[HSE06] RbY7Te20 in Cm, No. 8: theoretical band gap = 0.00 eV
[band alignment (HSE06, as a correction to r2SCAN)] Mg2GeS4 in Pnma, (100) surface, against: water: margin for making hydrogen at pH 7 by HSE06 = -0.10 eV, margin for making oxygen at pH 7 by HSE06 = 2.37 eV, limiting margin for splitting neutral water by HSE06 = -0.10 eV
[r2SCAN+U] CuMn14S14At in I-4, No. 82: volume = 22.6 Å³ per atom
[r²SCAN] LiSrCaMg2AlN4 in C2/m, No. 12: volume = 12.9 Å³ per atom
[r2SCAN+U] β-silver molybdate: shear modulus = 11 GPa, Young's modulus = 32 GPa
[r²SCAN] (111) MoCo2Zn surface in Fm-3m, No. 225: surface energy = 2.68 J/m²
[r²SCAN] Mn8Ga2Al7Sn in P4/nmm, No. 129: largest atomic moment = 3.38 μB, lead of parallel spins over the best other order = -55 meV per magnetic atom
[r²SCAN] LuPd2Sn in Fm-3m, No. 225: shear modulus = 33 GPa, Young's modulus = 91 GPa
[r²SCAN] NiCu4C4 in P-3m1, No. 164 (remark: the magnetic order is undecided): largest atomic moment = 0.33 μB, magnetisation = 0.03 T, size of the spin polarisation at Fermi level = 10 %, lead of parallel spins over the best other order = 0.0 meV per magnetic atom
[r2SCAN+rVV10] SbSeS5 in P1, No. 1: bulk modulus = 9 GPa
[r2SCAN+rVV10] GaOF in Pmmn, No. 59: magnetic moment = 0.00 μB per atom
[r²SCAN] HgCdBe3Se5 in C2221, No. 20: electronic permittivity by r2SCAN = 6.69
[r2SCAN+rVV10] Nb2WO8 in P21/m, No. 11: shear modulus = 60 GPa, Young's modulus = 162 GPa
[r²SCAN] (023) EuSc4O6 surface in Cmcm, No. 63: surface energy = 1.27 J/m²
[r²SCAN] Sr2NdTaO6 in P21/c, No. 14: formation energy = -3.37 eV per atom
[r2SCAN+U] ScMoO3 in R3c: bulk modulus = 196 GPa
[HSEsol] PbLa7GaAl7O24 in P1, No. 1: theoretical band gap with spin-orbit coupling = 2.13 eV, energy above competing phases = 33 meV/atom
[r2SCAN+rVV10] NaLiAc2O2Te2 in P4/nmm, No. 129: volume = 24.1 Å³ per atom
[r2SCAN+D3] NbAsO4 in P21/c, No. 14: magnetic moment = 0.00 μB per atom
[HSE06] Pd3As in Pnma, No. 62: formation energy = -0.50 eV per atom
[r2SCAN+rVV10] (101) Ag3SbSe4 surface in I-42m, No. 121 (remark: perhaps lowered by a distortion): surface energy = 0.30 J/m²
[the study of a defect (r2SCAN, against HSE06's band edges)] PbY6Ge2S14 in P3, No. 143, interstitial H atom: defect's formation energy in mid-gap, under the growth that favours it = 1.48 eV
[r²SCAN] YHf15Ge16 in Cm, No. 8, dilute-limit Y incorporation: heat of solution of the dopant = -1.53 eV, heat of solution of the dopant at saturation = 0.45 eV, change of volume by one atom of the dopant = 7.8 Å³, binding energy of the dopant with a vacancy = -0.06 eV
[r²SCAN] (10-14) ScTi2Mo2Ru2 surface in R-3m, No. 166: surface energy = 2.54 J/m²
[r2SCAN+D4] (001) B2TeO6 surface in P21/c, No. 14: surface energy = 1.18 J/m²
[r2SCAN+rVV10, against HSE06's band edges] AlIrI2Br4 in C2/c, Be on Al's site: defect's deepest level, from the nearer band edge = 0.75 eV, defect's acceptor level, above the valence-band top = 0.75 eV
[r²SCAN] Mg7Nb2O6N3 in P-3m1, No. 164: density = 4.64 g/cm³, energy above competing phases = 70 meV/atom, cohesive energy = 5.50 eV/atom, states at Fermi level = 0.07 per eV per atom
[r2SCAN+rVV10] SbB3O6 in P212121: theoretical band gap = 4.80 eV
[r²SCAN] Ti5Pt2Cu3In3Sn2 in Cm, No. 8: volume = 18.8 Å³ per atom
[r²SCAN] LaScN2 in P63/mmc, No. 194: volume = 14.3 Å³ per atom
[r²SCAN] PbSc2S4 in Pnma, No. 62: formation energy = -1.76 eV per atom
[r2SCAN+rVV10] GeP2S6 in R3, No. 146: shear modulus = 19 GPa, Young's modulus = 47 GPa